Calculated properties

AlCl₃/α-cristobalite SiO₂(101), single-silanol density 4.9 nm⁻², coverage 0.61 per nm², intact
functional: ωB97M-V//r²SCAN+rVV10
remark: the same calculation in r2SCAN+rVV10 missed its lab check
binding energy relative to ½ Al<sub>2</sub>Cl<sub>6</sub> (negative = more stable than ½ Al<sub>2</sub>Cl<sub>6</sub>): -1.00 eV